Q: What does DFT (r2SCAN) give for an O atom (bonded to 2 Ga and 1 Zn; 3.79 Å from the defect) at interstitial H (charge -1; as H on metal; nearest metals Zn at 1.7 Å, In at 1.8 Å, Ga at 3.0 Å, Zn at 3.0 Å and Ga at 3.5 Å) in amorphous InGaZnO4 (cooled at 270 K/ps) (remark: not checked against measurements; a learned potential made the glass; usually not the lowest form at this charge; without the cell's charged background, about 0.2 eV higher per unit of positive charge; with the core hole its sign may differ)?
A: The initial-state O 1s binding-energy shift (relative to its element's mean in the defect-free film) is 0.50 eV and the initial-state O 1s binding-energy shift (relative to the same atom without the defect) is -0.08 eV.